formula & symmetry & case & method & remark & result \\
\hline
Y6CoBiSb & P-6 & +3% biaxial strain in the (10-10) plane & r2SCAN & - & strain energy 13.37 meV/atom; average in-plane normal stress (+ tensile, − compressive) 2.602 GPa \\
tetragonal CaTiO3 perovskite & - & +1.5% uniaxial strain along [110] & rigid-ion Morse (force field) & - & strain energy 1.588 meV/atom; tension-positive uniaxial stress 2.957 GPa \\
Pt4Ag3Sn & I4/mmm, No. 139 & +2.4% biaxial strain in the (110) plane & PET-OMAD-S (machine-learned potential) & - & strain energy 12.51 meV/atom; average in-plane normal stress (+ tensile, − compressive) 5.240 GPa \\
ZnTa2O6 & C2, No. 5 & -2.4% biaxial strain in the (001) plane & r2SCAN & - & strain energy 11.79 meV/atom; average in-plane normal stress (+ tensile, − compressive) -5.903 GPa \\
Pb4Sn3S6Se & Cm, No. 8 & -1% uniaxial strain along [010] & SG4 & - & strain energy 0.491 meV/atom; tension-positive uniaxial stress -0.603 GPa \\
Cu4Al & P213, No. 198 & +3% biaxial strain in the (001) plane, other dimensions held & PET-OMat-S (machine-learned potential) & - & strain energy 18.03 meV/atom; average in-plane normal stress (+ tensile, − compressive) 7.170 GPa \\
RuPd3Ge4 & Pm, No. 6 & +3% biaxial strain in the (001) plane & PET-MAD-S 1.6 (machine-learned potential) & - & strain energy 14.57 meV/atom; average in-plane normal stress (+ tensile, − compressive) 4.674 GPa \\
WCo7 & Fm-3m, No. 225 & +1% biaxial strain in the (001) plane & PET-OMat-S (machine-learned potential) & - & strain energy 1.751 meV/atom; average in-plane normal stress (+ tensile, − compressive) 2.399 GPa \\
Au3In & Pmmn, No. 59 & +1.5% biaxial strain in the (001) plane & PBEsol & doubtful & strain energy 3.425 meV/atom \\
Mo2ReS4Se2 & Cm, No. 8 & +0.75% biaxial strain in the (001) plane & r2SCAN+D3(BJ) & - & strain energy 0.262 meV/atom; average in-plane normal stress (+ tensile, − compressive) 0.499 GPa \\
CuNbO3 & P21/c, No. 14 & +2% biaxial strain in the (001) plane, other dimensions held & MACE-MPA-0+D3(BJ) (machine-learned potential) & - & strain energy 9.785 meV/atom; average in-plane normal stress (+ tensile, − compressive) 6.553 GPa \\
Ti3VB4 & Cm, No. 8 & +0.75% uniaxial strain along [100] & SevenNet-l3i5 (machine-learned potential) & - & strain energy 0.463 meV/atom; tension-positive uniaxial stress 1.949 GPa \\
Y2CoNi3Si4 & P-4m2, No. 115 & +1.5% biaxial strain in the (100) plane, other dimensions held & PET-OMat-S (machine-learned potential) & - & strain energy 6.389 meV/atom; average in-plane normal stress (+ tensile, − compressive) 4.473 GPa \\
CsPbBr3 & Cmcm & +1% uniaxial strain along [100] & N12 & - & strain energy 0.171 meV/atom; tension-positive uniaxial stress 0.213 GPa \\
MnFe4Pt3Pd4 & Pmmm, No. 47 & +3% shear strain between [100] and [010] & PET-OMat-S (machine-learned potential) & not the ground state & strain energy 4.096 meV/atom; shearing stress 3.053 GPa \\
COTe & R3m, No. 160 & -1% uniaxial strain along [11-20] & optB88-vdW & - & strain energy 0.083 meV/atom; tension-positive uniaxial stress -0.100 GPa \\